BaCu2O4 (P4/mbm, No. 127) by r2SCAN+U -> bulk modulus 62 GPa
Li3Ga3N4 (R3m, No. 160) by the study of doping limits (r2SCAN, against HSE06's band edges) -> p-type doping limit above the valence-band top 0.86 eV, n-type doping limit below the conduction-band bottom 0.58 eV, lower doping limit 0.58 eV
(10-12) W2Co3Si surface (P63/mmc, No. 194) by r2SCAN -> surface energy 3.00 J/m2
(1 0 0) Ba3Bi4O12 surface (Im-3m, No. 229) by r2SCAN -> surface energy 0.73 J/m2
CoIr2Zn (Fm-3m, No. 225) by r2SCAN -> density 15.78 g/cm³, energy above competing phases 110 meV/atom, cohesive energy 5.12 eV/atom, states at Fermi level 0.82 per eV per atom
MoRuB8 (Pmma, No. 51) by r2SCAN -> net moment 0.00 μB/atom
Ba(PF6)2 (barium hexafluorophosphate) (P-4m2, No. 115) by HSE06+D3 -> energy of formation -3.07 eV/atom
LaAg4Sc3S8 (P3m1, No. 156) by r2SCAN -> volume 22.1 Å³/atom